manganese(III) fluoride (MnF₃) [Pm3̄m] by r2SCAN+U -> total magnetic moment per atom 1.00 Bohr magnetons per atom